Computed values

We ran DFT-r2SCAN on Ir2Os4ReLi (P-6m2, hexagonal) and found that its E_f is -0.04 eV per atom.

When KRbCs2Cl4 (P4/mmm, tetragonal) is calculated with r2SCAN+rVV10, the E_f is -2.28 eV per atom.

When CoMg6Ge2H7 (P-3m1, trigonal) is calculated with DFT-r2SCAN, the E_f is -0.20 eV per atom.

We ran DFT-PBEsol on RhCaSi2 (P21/m, monoclinic) and found that its E_f is -0.81 eV per atom.

We ran DFT-r2SCAN on RbBaLaTi3O9 (Pmn21) and found that its E_f is -3.32 eV per atom.

When Ta3KS6 (P-62m, hexagonal) is calculated with vdW-DF3-opt2, the E_f is -1.28 eV per atom.

When ZnCu2Br2Cl2 (Fmm2, orthorhombic) is calculated with r2SCAN+D4, the E_f is -0.77 eV per atom.

We ran r2SCAN+rVV10 on Rb2GeI2Br2 (I4/mmm, tetragonal) and found that its E_f is -1.27 eV per atom.

When LaSi (Cmcm) is calculated with DFT-r2SCAN, the E_f is -0.81 eV per atom. In the lab, LaSi (Pnma) shows a formation enthalpy of -0.65 eV/atom (298 K).

We ran r2SCAN+rVV10 on Cs2WTe4 (P21/m) and found that its E_f is -0.62 eV per atom.

When Pd3Ni3Ge2Si (P-62m, hexagonal) is calculated with DFT (LDA), the E_f is -0.58 eV per atom.

When YSbBr6 (P312, trigonal) is calculated with HSE06+D3, the E_f is -1.35 eV per atom.

When NaBiTi2O6 (R3) is calculated with r2SCANh, the E_f is -2.65 eV per atom.

We ran DFT-PBEsol on CsCdSbS3O12 (P63, hexagonal) and found that its E_f is -1.50 eV per atom.

When IrLu3 (Pnma, orthorhombic) is calculated with DFT-r2SCAN, the E_f is -0.66 eV per atom.

We ran DFT-PBEsol on Hg2Ti2C (P-3m1, trigonal) and found that its E_f is -0.57 eV per atom.

When SeO2 (P21, monoclinic) is calculated with r2SCAN+rVV10, the E_f is -0.70 eV per atom. When SeO2 (P42/mbc) is measured, the formation enthalpy is -53.9 kcal/mol (crystalline, rotating bomb calorimetry).

When BaCu4Sb2 (R-3m) is calculated with DFT-r2SCAN, the E_f is -0.30 eV per atom.

When Rb2Te (P63/mmc, hexagonal) is calculated with r2SCAN+rVV10, the E_f is -1.19 eV per atom.

When Ni3Li2P (P-3m1, trigonal) is calculated with DFT-PBE, the E_f is -0.32 eV per atom.

When Sr4H4I3Br (P4mm) is calculated with r2SCAN+rVV10, the E_f is -1.44 eV per atom.

We ran DFT-r2SCAN on Ba2K2OTe2 (I4/mmm, tetragonal) and found that its E_f is -1.86 eV per atom.

We ran DFT-r2SCAN on SnCuTlS3 (Cmcm, orthorhombic) and found that its E_f is -0.41 eV per atom.

We ran r2SCAN+rVV10 on TlICl (I4/mmm) and found that its E_f is -0.71 eV per atom.